At the r2SCAN+D3(BJ) level, a MgLi₂(1 0 0) slab (Cmcm) (4.9 Å film) shows a density of electronic states g(E) within roughly 0.2 eV on either side of the Fermi level of 0.527 states/eV per atom.

At the PBE level, a Ge₂SiC₃(0 1 0) slab (Cm) (6.4 Å film) shows an average nearest-neighbor distance of 1.717 angstrom, a film thickness (nucleus to nucleus) of 5.560 angstrom and a minimum distance between any two atoms of 1.308 angstrom.

According to MACE-MPA-0+D3(BJ) (machine-learned potential), N substituting for O (site 4 of 4) in MgZn2O3 (Pmm2) (1 in 24) has a substitutional energy of 4.82 eV.

At the r2SCAN level, Zn incorporated on the Al sublattice (6-fold site) in Al₂O₃ (R3m) (1 in 14) shows a total spin magnetic moment of the cell of 1 μ_B and a max. atomic spin moment ms of 0.119 μ_B.